First-principles data

Within DFT (PBEsol), the (112̄0) facet of Ni₂PdPt (R3̄m, rhombohedral) (6.6 Å film) is found to have a density of states within about 0.2 eV of the Fermi level of 1.826 states/eV per atom, a spin polarisation near the Fermi level of -50.00 % and a largest spin moment on one atom of 0.844 μB.

Al₅Sb₃Se₃ (Pmm2, orthorhombic) was studied in revTPSS, where its calculated widest gap near the Fermi level equals 0.889 eV and its calculated gap between filled and empty levels equals 0.889 eV.

CaRbCO₃F (P6̄m2, hexagonal) was studied in DFT (PBEsol), where its formation energy equals -2.48 eV per atom.

The (110) facet of In₃Se₄ (C2/m, monoclinic) (7.6 Å film) was studied in DFT (PBEsol), where its work function equals 4.36 eV.

La substituting for Y (LaY) (14-fold site) in AlZn₂Y₄Mg (R3̄m, rhombohedral) (1 in 16) was studied in HSE06 hybrid DFT (remark: doubtful: it includes the strain energy of another functional's geometry), where its substitution energy equals 0.25 eV.

AgPdO₂ (P2/m, monoclinic) was studied in DFT-LDA, where its volume equals 12.6 Å³ per atom.

A neutral Sb-on-Pd antisite (SbPd) (site 1 of 5) in Au₃Pd₁₂Sb (P4/mmm, tetragonal) (32-atom cell, from the pure elements) was studied in DFT (PBEsol) (remark: doubtful), where its formation energy equals -1.39 eV.

Within BLYP, Sb substituting for Ni (SbNi) (site 2 of 2) in α-MoNiO₄ (C2/m, monoclinic) (1 in 4) is found to have a net spin moment of the cell of 5 μB and a largest spin moment on one atom of 1.497 μB.

ScSmSi (I4/mmm, tetragonal) was studied in r2SCAN meta-GGA, where its net magnetic moment equals 2.04 μB per atom.

Within SevenNet-l3i5 (machine-learned potential), Ir₂P₃N (P2₁, monoclinic) (remark: doubtful: it relaxed to a cell whose proportions differ from the given one's by over 8%) is found to have a formation energy of -0.33 eV per atom.

Within r2SCAN meta-GGA, Bi substituting for S (BiS) in NbCs₂SBr₅ (I4mm, tetragonal) (1 in 4) is found to have a lattice constant a of 7.658 Å, a lattice constant c of 11.00 Å, a mean distance from the doped site to its nearest neighbour of 2.752 Å and a change in volume per atom of 1.770 %.

A neutral C vacancy defect (VC) in Si₄C (C2/m, monoclinic) (30-atom cell, Si-rich) was studied in DFT (PBEsol), where its formation energy equals 0.46 eV.

The (110) surface of Y6AsN2S2 (C2/m) (10.6 Å film) was studied in HSE06 hybrid DFT (remark: doubtful: it includes the strain energy of another functional's geometry), where its surface energy equals 1.04 J/m².

The (100) facet of ordered InAs₀.₈Sb₀.₂ (Imm2, orthorhombic) (4.4 Å film) was studied in HSE06 hybrid DFT, where its calculated smallest direct gap equals 2.087 eV.

Within HSE06 hybrid DFT, VZr₆Sb₂ (P6̄2m, hexagonal) is found to have a density of states within about 0.4 eV of the Fermi level of 0.611 states/eV per atom.

Within MACE-MPA-0 (machine-learned potential), IrMnTi₄ (P4/mmm, tetragonal) is found to have a formation energy of -0.44 eV per atom.